Computed values

Task: estimate the ωB97M-V//ωB97X-D3(BJ) result for the splitting of a free NOI molecule into neutral NO and I fragments (remark: not checked against measurements).
Answer: ΔE_diss(0 K) 0.42 eV